Computed values

According to LAK on r²SCAN geometries, a Ga atom (bonded to 4 O; 3.63 Å from the defect) at an O vacancy holding one H (charge +1; as H on metal; the missing O was bonded to 1 Ga and 2 Zn; nearest metals Zn at 2.0 Å, Ga at 2.1 Å, Zn at 2.3 Å, Ga at 2.9 Å and Ga at 3.2 Å) in amorphous gallium zinc oxide with an atomic Ga:Zn ratio of 1:1 (remark: such values missed their lab check; a learned potential made the glass) has a C_Q(⁷¹Ga) of 11.4 MHz.

At the HSE06 on r²SCAN geometries level, a Ga atom (bonded to 4 O; 3.04 Å from the defect) at an O vacancy (charge 0; the missing O was bonded to 1 Ga and 2 Zn; nearest metals Ga at 1.5 Å, Zn at 1.5 Å, Zn at 1.9 Å, Ga at 3.0 Å and Zn at 3.3 Å) in amorphous Ga-Zn oxide (Ga:Zn = 1:2) (remark: such values missed their lab check; a learned potential made the glass) shows a C_Q(⁷¹Ga) of -8.5 MHz.